| Formula | Symmetry | Functional | Remark | Formation energy [eV per atom] |
|---|---|---|---|---|
| Ti4FePd3 | P4/mmm | DFT (LDA) | doubtful: it includes the strain energy of another functional's geometry | -0.5 |
| CdHg4Se3STe | C222_1 | DFT (LDA) | doubtful: it includes the strain energy of another functional's geometry | -0.3 |
| GaAlAsSb | R3m | r²SCAN+D4 | - | -0.3 |
| SrSiBi2O8 | P-3 | GAM | - | -1.2 |
| ScBiSb2S3Te3 | Pm | r²SCAN+D3(BJ) | - | -0.6 |
| V8Ga4BC3 | R3m | DFT-r2SCAN | - | -0.6 |
| GaAl4P2Sb2As | C2 | DFT-HSE06 | - | -0.4 |
| MgCd2Te3 | Cc | DFT-r2SCAN | - | -0.7 |
| PdBr3 | C2/m | MACE-MPA-0 (machine-learned potential) | doubtful: it includes the strain energy of another functional's geometry | -0.4 |
| Ga3AlSbAs3 | Amm2 | MACE-MPA-0 (machine-learned potential) | - | -0.3 |
| Cs6Ag3AuI2 | C2 | DFT-PBEsol | - | -0.4 |
| Hf3ZrTi2Ag6 | Cmm2 | DFT-HSE06 | - | -0.1 |